Calculated properties

1. adsorbate-free Si(001)-(2x1), band of the rock of CH3 bonded to Si (mixed with the wag of SiH2 bonded to C and Si; 2 modes per cell) at the reacting site after the step SiH3CH3(g) → SiH2CH3* + H* (at the two atoms of one dimer (bare Si and bare Si)), cell covering 2.4 square nanometres: r2SCAN+rVV10 (remark: the product may have lower forms) harmonic wave number of the lowest-energy mode in the band 860 cm^-1, maximum harmonic wavenumber among the band's modes 880 cm^-1, harmonic vibrational wavenumber for light polarised along the surface normal 860 cm^-1, infrared absorption wavenumber (harmonic approx., in-plane field) 865 cm^-1
2. low-cristobalite SiO<sub>2</sub>(101) (NH<sub>2</sub> coverage: 4.9 nm⁻²), band of the umbrella of CH3 bonded to N (3 modes per cell) at the reacting site after the step N-H* + Hf(NEtMe)4 → N-Hf(NEtMe)3* + HNEtMe, cell covering 1.6 square nanometres: r2SCAN+rVV10 (remark: such values missed their lab check in r2SCAN+rVV10; one of several forms of this termination; the product may have lower forms) harmonic wave number of the lowest-energy mode in the band 1428 cm^-1, maximum harmonic wavenumber among the band's modes 1438 cm^-1
3. α-Al<sub>2</sub>O<sub>3</sub>(0001) (hydroxylated, bridging OH: 15.3 nm⁻²), band of the Mo-F stretch of F bonded to Mo (2 modes per cell) at the reacting site before the step O-MoF5* + H2O → O-MoF4(OH)* + HF (earlier: MoF6 binds at O-H and loses F as HF), cell covering 1.4 square nanometres: r2SCAN+rVV10 (remark: such values missed their lab check in r2SCAN+rVV10) harmonic wave number of the lowest-energy mode in the band 676 cm^-1, maximum harmonic wavenumber among the band's modes 706 cm^-1, harmonic vibrational wavenumber for light polarised along the surface normal 682 cm^-1, infrared absorption wavenumber (harmonic approx., in-plane field) 693 cm^-1
4. Si<sub>3</sub>N<sub>4</sub>(0001) (β phase, clean surface), band of the antisymmetric C-H stretch of CH3 bonded to N (mixed with the symmetric C-H stretch of CH3 bonded to C; the lower in wavenumber of 2 such; 2 modes per cell) at the reacting site after the step Hf(NEtMe)4 → Hf(NEtMe)3* + NEtMe*, cell covering 1.5 square nanometres: r2SCAN+rVV10 (remark: such values missed their lab check in r2SCAN+rVV10; the product may have lower forms) harmonic wave number of the lowest-energy mode in the band 2996 cm^-1, maximum harmonic wavenumber among the band's modes 3017 cm^-1